DFT results

compound & system & method & remark & result \\
\hline
antipolar Pbca Hf$_{0.5}$Zr$_{0.5}$O$_{2}$ (100) slab in vacuum (6 cation layers) & indexed on a 10.0 × 5.2 × 5.1 Å cell, Hf and Zr in alternate planes, with 2 HCl taken up on each face per 27 Å² cell & HSE06 on r2SCAN+rVV10 geometries & not checked against measurements; the bare film is only metastable & energy change from the bare film (per HCl taken up, negative if favorable) -1.645 eV \\
a free-standing (101) film of 5 cation layers cut from tetragonal (P42/nmc) HfO2 & indexed on a 3.6 × 3.6 × 5.2 Å cell, with 4 × (O replaced by NH) on each face per 45 Å² cell & r2SCAN on r2SCAN+rVV10 geometries & not checked against measurements; the bare film is only metastable; it may have no barrier to the lower form; only metastable & energy change from the bare film (per O replaced by NH, taking up NH3 and giving off H2O, negative if favorable) 1.141 eV \\
Pca2_1 ZrO$_{2}$ (001) slab in vacuum (3 cation layers) & polar axis c, 1×2 cell, with 1 × (O²⁻ added on the positive face and O²⁻ taken off on the negative face) per 53 Å² cell & one-shot HSE06 on r2SCAN+rVV10 orbitals and geometries & not checked against measurements; the bare film is only metastable; it may have no barrier to the lower form; only metastable & energy change from the bare film (per pair of charges put on the faces, negative if favorable) -2.072 eV; change in ionisation energy from the bare film (from the bulk band edge, mean of both faces) 0.57 eV \\